First-principles data

compound, case, functional, remark, thermodynamic threshold energy at 0 K [eV]
gas-phase ion-pair formation e⁻ + i-C3F7CN → (CF3)2CCN⁺ + F⁻ + e⁻, parent molecule: heptafluoroisobutyronitrile, ωB97M-V//ωB97X-D3(BJ), not checked against measurements, 11.77
reaction MgF(NH₂)(g) + e⁻ → Mg(NH₂)(g) + F⁻(g), -, r2SCAN-D4//ωB97X-D3(BJ), not checked against measurements, 2.67
gas-phase dissociative electron attachment e⁻ + HCOOMe → CH3OCO + H⁻, parent molecule: methyl formate, r2SCAN-D4//ωB97X-D3(BJ), not checked against measurements, 3.36
gas-phase ion-pair dissociation e⁻ + CBrI₃ → CI₃⁺ + Br⁻ + e⁻, -, CCSD(T)//ωB97X-D3(BJ), not checked against measurements, 6.34